Computed values

| crystal | symmetry | functional | result | measured |
|---|---|---|---|---|
| Ca2Rh12Si7 | P-6 | DFT (r2SCAN) | density 8.14 g/cm³; energy above the lowest-energy combination of other phases -19 meV atom⁻¹; cohesive energy (E_coh) 5.79 eV atom⁻¹; total density of states (TDOS) at E_F 0.46 per eV per atom | - |
| Ga2N4Sr3 | #52 | DFT (r2SCAN) | density 5.24 g/cm³; energy above the lowest-energy combination of other phases -9 meV atom⁻¹; cohesive energy (E_coh) 4.15 eV atom⁻¹ | density 5.204 g/cm³ (orthorhombic, X-ray density) |
| NaGe2N3 | Cmc21 | DFT (r2SCAN) | density 4.78 g/cm³; energy above the lowest-energy combination of other phases -124 meV atom⁻¹; cohesive energy (E_coh) 4.21 eV atom⁻¹ | - |
| AsBi3S3Te3 | #160 | r2SCAN+rVV10 | density 6.81 g/cm³; energy above the lowest-energy combination of other phases 39 meV atom⁻¹; cohesive energy (E_coh) 2.98 eV atom⁻¹ | - |
| Bi2O2Te | #139 | r2SCAN+rVV10 | density 9.58 g/cm³; energy above the lowest-energy combination of other phases -32 meV atom⁻¹; cohesive energy (E_coh) 3.68 eV atom⁻¹ | - |
| Sr2NiMoO6 | I4/m | r2SCAN+U | density 5.80 g/cm³; energy above the lowest-energy combination of other phases -21 meV atom⁻¹ | - |
| AsBiS3 | #62 | DFT (r2SCAN) | density 5.11 g/cm³; energy above the lowest-energy combination of other phases 51 meV atom⁻¹; cohesive energy (E_coh) 3.03 eV atom⁻¹ | - |
| Rb7O3F | Cmcm | DFT (r2SCAN) | density 3.73 g/cm³; energy above the lowest-energy combination of other phases 36 meV atom⁻¹; cohesive energy (E_coh) 2.68 eV atom⁻¹ | - |
| B8Mn3Mo3 | #25 | DFT (r2SCAN) | density 7.21 g/cm³; energy above the lowest-energy combination of other phases 26 meV atom⁻¹; cohesive energy (E_coh) 5.88 eV atom⁻¹; total density of states (TDOS) at E_F 0.34 per eV per atom | - |
| N4Ti2Zr | #63 | DFT (r2SCAN) | density 5.56 g/cm³; energy above the lowest-energy combination of other phases 12 meV atom⁻¹; cohesive energy (E_coh) 6.62 eV atom⁻¹; total density of states (TDOS) at E_F 0.06 per eV per atom | - |
| LiSnTe2 | #15 | r2SCAN+rVV10 | density 5.80 g/cm³; energy above the lowest-energy combination of other phases 21 meV atom⁻¹; cohesive energy (E_coh) 3.09 eV atom⁻¹; total density of states (TDOS) at E_F 0.36 per eV per atom | - |
| CuKTe2 | #14 | DFT (r2SCAN) | density 4.48 g/cm³; energy above the lowest-energy combination of other phases 59 meV atom⁻¹; cohesive energy (E_coh) 2.85 eV atom⁻¹ | - |
| Hf4AlSi | P4/mcc | DFT (r2SCAN) | density 10.99 g/cm³; energy above the lowest-energy combination of other phases 20 meV atom⁻¹; cohesive energy (E_coh) 6.17 eV atom⁻¹; total density of states (TDOS) at E_F 0.63 per eV per atom | - |
| Ru2W | #63 | DFT (r2SCAN) | density 14.95 g/cm³; energy above the lowest-energy combination of other phases 102 meV atom⁻¹; cohesive energy (E_coh) 6.79 eV atom⁻¹; total density of states (TDOS) at E_F 0.94 per eV per atom | - |
| Ba5O14V5 | #164 | DFT (r2SCAN) | density 5.57 g/cm³; energy above the lowest-energy combination of other phases -2 meV atom⁻¹; cohesive energy (E_coh) 6.03 eV atom⁻¹ | - |
| BaF6Si | #166 | r2SCAN+U | density 4.44 g/cm³; energy above the lowest-energy combination of other phases -159 meV atom⁻¹ | density 4.28 g/cm³ (294 K) |